DFT results

Formula	Space group	Case	Method	Remark	Result
the reaction Ti(C6H6)2(g) + Al(CH3)3(g) → TiAl(s) + 2 C6H6(g) + 3/4 C2H4(g) + 3/2 CH4(g)	-	-	r2SCAN+rVV10//rev-vdW-DF2	this method missed its lab check, putting depositions too far uphill	reaction energy from total electronic energies -0.91 eV; reaction free energy at 200 °C with each gas at 1 bar -2.00 eV; reaction free energy at 300 °C with each gas at 1 bar -2.23 eV; reaction free energy at 400 °C with each gas at 1 bar -2.45 eV
isolated slab with 6 metal-atom layers built from bulk ferroelectric Pca21 ZrO2 in the (001) orientation	-	polar axis along c, under -1.5% biaxial strain, clean surfaces labeled by the as-cut polarization	r2SCAN on r2SCAN+rVV10 geometries	not checked against measurements	excess energy of the equally strained parent bulk over the zero-strain bulk monoclinic polymorph (P21/c) 79.1 meV per cation
gas-phase dissociation AlCl(NMe2) → Al(NMe2) + Cl	-	-	ωB97M-V//ωB97X-D3(BJ)	not checked against measurements	bond dissociation energy (BDE) at 0 K 3.19 eV
MnP-type NiSi	Pnma, #62	(110) single crystal, transport along [001], fully diffuse surface scattering (p = 0)	r2SCAN + a Boltzmann size-effect model	not checked against measurements; its bulk resistivity comes from a calculation that missed its lab check	resistivity of a 5 nm wide square wire at 295 K 26.0 uOhm cm; resistivity of a 10 nm wide square wire at 295 K 18.4 uOhm cm; resistivity of a 20 nm wide square wire at 295 K 14.2 uOhm cm
gas-phase reaction Ta(OMe)5 + H2O → Ta(OH)(OMe)4 + MeOH	-	-	transition-state theory on CCSD(T)//PBE0-D3(BJ)	not checked against measurements; the saddle lies below the separated products; the reactants first form a complex; the barrier from the reactants' complex may be much higher	log10(k′/s⁻¹), with k′ the pseudo-first-order rate constant at 100 Pa co-reactant and 200 °C 3.5; log10(k′/s⁻¹), with k′ the pseudo-first-order rate constant at 100 Pa co-reactant and 300 °C 3.2; log10(k′/s⁻¹), with k′ the pseudo-first-order rate constant at 100 Pa co-reactant and 400 °C 3.0
wurtzite GaN	P63mc, #186	pair made of F incorporated on the N sublattice and a Ga-site vacancy, charge -1, atom: F with 3 Ga at 2.06 to 2.09 Å, part of the defect	PBEsol ΔSCF on r2SCAN geometries	such values missed their lab check, which had only other elements	F 1s core-level binding energy shift relative to substitutional F on the N site in charge state +2 -1.15 eV
the gas-phase reaction [Zr(NCO)4]2 → 2 Zr(NCO)4	-	-	r2SCAN-D4//PBE0-D3(BJ)	not checked against measurements	dissociation enthalpy at 298 K 92.9 kJ/mol
ordered Hf0.5Zr0.5O2	Pc, #7	Ga incorporated on the Hf sublattice, polar orthorhombic phase, Hf and Zr in alternate (001) planes, charge -2, spin 1/2, about C1 symmetry, nucleus: O with 2 Zr at 2.11 to 2.17 Å, 1 Hf at 2.18 Å and 1 Ga at 2.28 Å, 2.28 Å from the atom with the most spin	PBEsol on HSE06 geometries	this charge is never the stable one	¹⁷O isotropic hyperfine coupling constant -73.1 MHz; ¹⁷O anisotropic hfi parameter (A∥ − a)/2 -5.40 MHz; C_Q(¹⁷O) 0.85 MHz; N↑ − N↓ in the atom's Voronoi cell 0.056 electrons
dissociation of adsorbed Al(C2H5)2Cl into adsorbed Al(C2H5)2 and Cl on the Al/Ir-terminated IrAl(110) surface	-	-	harmonic transition-state theory on optB88-vdW//rev-vdW-DF2	the same calculation in rev-vdW-DF2 missed its lab check on barriers	log10 k_f(200 °C) in s⁻¹ 9.5; log10 k_f(300 °C) in s⁻¹ 10.1; log10 k_f(400 °C) in s⁻¹ 10.4; log10 of the site-normalized backward rate constant in s⁻¹ at unit coverages, 300 °C 12.1; reactive sticking coefficient at 300 °C (log10) 0.0
aqueous-phase H2O2 oxidation of the SiH(OH)2-SiH3 cluster model of Si at its Si-Si bond	-	3 more waters included explicitly, 1 mol dm⁻³ etchant, oxidation proceeds stepwise	ωB97M-V/SMD//B3LYP-D4	this method missed its lab check	E_el(reactant complex) − E_el(separated reactants) -44.4 kJ/mol; electronic energy of TS1 (Si–O bond formation and 3 H transfers) relative to the separated reactants 28.7 kJ/mol; E_elec rel. to isolated reactants (INT, adduct) -11.3 kJ/mol; electronic energy of the second transition state relative to the separated reactants (Si-O forms, Si-Si breaks, O-O breaks and 2 H transfers) 40.4 kJ/mol; product complex (PC) electronic energy relative to infinitely separated reactants -602.0 kJ/mol
the gas-phase dissociation Al(SH)2 → Al(SH) + SH	-	-	r2SCAN-D4//ωB97X-D3(BJ)	not checked against measurements	bond dissociation energy (BDE) at 0 K 2.57 eV
wurtzite AlN	P63mc, #186	N-site vacancy, total magnetic moment 1 μB for q = 0 and 0 μB for q = -1	HSE06	the spin is unsure; such barriers missed their lab check, and real ones can be far lower	height of the crossing point above the initial-state minimum in the configuration coordinate diagram, electron capture at q = 0 0.00 eV; ΔE_b for e⁻ capture (Marcus), initial charge state 0 0.00 eV
adsorbed MoOF4 on Mo(110) with preadsorbed O at 8.0 atoms/nm²	-	supercell area of 1.12 nm²	optB88-vdW//rev-vdW-DF2	the same calculation in rev-vdW-DF2 missed its lab check on clean surfaces; the layer rearranges into a higher form than its reference, and a lower one may exist	adsorption energy ΔE_ads (exothermic negative) -2.29 eV
amorphous SiO2 with 4.1 Si-CH3 per nm²	-	surface Si atom (bonded to 2 O and C, and to C of the adsorbate; 1.8 Å below the adsorbate-free surface's top heavy atom) beside reacted GaMe3 (split into C2H6Ga (on O) and CH3 (on Si)), coverage 0.69 per nm²	HSE06 ΔSCF on r2SCAN+rVV10 geometries	its lab check passed, but had no case like this; one small patch, and a learned potential made the glass; other products may be lower	binding energy E_b of the silicon 2p3/2 level with respect to the vacuum level of the surface without adsorbates (calibrated to one measured line) 106.85 eV; ΔBE(Si 2p3/2) vs. the substrate peak -1.26 eV
second intermediate in the aqueous cleavage of the Si-F bond of Si(OH)F2-F by water (helped by HF)	-	3 further explicit waters, etchant at 1 mol/L, associative path; at this point: adduct	ωB97M-V/SMD//B3LYP-D4	-	Wiberg bond index (WBI) for the Si-F bond to the departing group 0.60; central Si atomic charge (IAO) 2.02 e; leaving-fluorine IAO charge -0.60 e
NH3 adsorbed at the bare (110) facet of GaP	-	not dissociated, surface concentration 0.80E14 cm-2	ωB97M-V//r2SCAN+rVV10	the same calculation in r2SCAN+rVV10 missed its lab check	adsorbate binding energy E_b (more negative = stronger binding) -1.44 eV